Calculated properties

We ran optB88-vdW//r2SCAN+rVV10 on the reaction Ru(tmm)(CO)3 → Ru(tmm)(CO)2* + CO (Ru(tmm)(CO)3 = tricarbonyl(trimethylenemethane)ruthenium) at a full inhibitor layer of 1,3-dimethylimidazol-2-ylidene (bound by IMe + H* → C5H9N2*; 0.7 per nm²) on amorphous SiO2 surface bearing 4.1 OH groups per nm² (1.45 nm² cell) (remark: not checked against measurements; one patch of a glass that a learned potential made; the slab has a lower form) and found that its reaction energy from the separated reactants to the adsorbed products is 0.10 eV and its ΔE_rxn (separated reactants → separated products) is 0.37 eV.
We ran optB88-vdW//rev-vdW-DF2 on the step Al(N(CH3)2)Cl2* → AlCl2* + N(CH3)2* on the Al/Sc-terminated Al3Sc(111) surface (remark: this method puts whole depositions too far uphill) and found that its ΔE_rxn (species adsorbed separately) is 0.42 eV.
We ran optB88-vdW//rev-vdW-DF2 on the reaction Ti(NH2)CpCl* → Ti(NH2)(Cp)* + Cl* on N/Ti-terminated TiN(100) (remark: this method puts whole depositions too far uphill) and found that its ΔE_rxn (species adsorbed separately) is 0.71 eV.
When the decomposition of adsorbed SiF2 to adsorbed SiF and adsorbed F on the silicon-terminated (10-11) face of hexagonal MoSi2 is calculated with optB88-vdW//rev-vdW-DF2 (remark: not checked against measurements), the ΔE_rxn (species adsorbed separately) is 0.15 eV.
When CO2(ads) → CO(ads) + O(ads) on the Co(0001) surface is calculated with RPBE//rev-vdW-DF2 (remark: not checked against measurements), the ΔE_rxn (species adsorbed separately) is -0.49 eV.
We ran ωB97M-V//r2SCAN+rVV10 on the reaction Mo(NMe2)3* + H2 → MoH(NMe2)2* + HNMe2 on amorphous Si3N4 with 4.3 NH2 and 4.3 NH per nm², carrying the product of N-H* + Mo(NMe2)4 → N-Mo(NMe2)3* + HNMe2 (1.16 nm² cell) (remark: not checked against measurements; a structure isn't fully relaxed; its edge-sharing tetrahedra may be unusually reactive; one patch of a glass that a learned potential made; the reference surface relaxed to a lower form; the slab has a lower form) and found that its reaction energy from the separated reactants to the adsorbed products is 0.16 eV, its ΔE_rxn (separated reactants → separated products) is 0.82 eV and its ΔE_des (gaseous product) is 0.66 eV.
We ran rev-vdW-DF2//r2SCAN+rVV10 on the reaction O-H* + MoOCl4 → O-MoOCl3* + HCl on amorphous TiO2 surface bearing 4.1 OH groups per nm² (1.46 nm² cell) (remark: not checked against measurements; one patch of a glass that a learned potential made) and found that its reaction energy from the separated reactants to the adsorbed products is -1.04 eV, its ΔE_rxn (separated reactants → separated products) is -0.66 eV and its ΔE_des (gaseous product) is 0.38 eV.
When the etch step *MoOCl3 + *Cl → MoOCl4(g) (the Mo is an adatom, and takes Cl from the terrace) on Mo(110) with 0.9 Cl/nm² on the terrace (1.12 nm² cell) is calculated with rev-vdW-DF2//r2SCAN+rVV10 (remark: not checked against measurements), the ΔE_rxn including desorption of the products is 7.07 eV, the reaction energy to the most stable adsorbed product state found is 0.99 eV and the desorption energy of the gaseous product from its lowest adsorbed form found is 6.07 eV.